{"formula": "Pd3In", "sg": "Pm-3m", "case": "Nb substituting for In, 1 in 8", "xc": "PET-OMat-S (machine-learned potential)", "energy of substitution [eV]": -0.53}
{"formula": "MgLaSc2Pd4", "sg": "R-3m", "case": "Ti_Sc, 1 in 8", "xc": "MS1", "remark": "doubtful: it includes the strain energy of another functional's geometry", "energy of substitution [eV]": 0.73}
{"formula": "Pt3CuAl8", "sg": "C2/m", "case": "Pb_Pt (site 2 of 2), 1 in 9", "xc": "PET-MAD-S 1.6 (machine-learned potential)", "energy of substitution [eV]": 3.42}
{"formula": "InAl5P4Sb2", "sg": "P1", "case": "Si_P (site 2 of 4), 1 in 12", "xc": "HSE06", "remark": "doubtful: it includes the strain energy of another functional's geometry", "energy of substitution [eV]": 1.91}
{"formula": "AlB2-type yttrium diboride", "case": "Rh_Y, 1 in 8", "xc": "r²SCAN+rVV10", "energy of substitution [eV]": 1.54}
{"formula": "Cu2ZnSiSe2Te2", "sg": "C2", "case": "Sb_Te, 1 in 12", "xc": "r2SCAN", "energy of substitution [eV]": 1.00}
{"formula": "TaMo3Se6Te2", "sg": "P3m1", "case": "Sb_Mo (site 2 of 3), 1 in 9", "xc": "BEEF-vdW", "remark": "doubtful: it includes the strain energy of another functional's geometry", "energy of substitution [eV]": 3.30}
{"formula": "La2MoO6", "sg": "I41/acd", "case": "Na_Mo, 1 in 4", "xc": "r2SCAN", "energy of substitution [eV]": 11.86}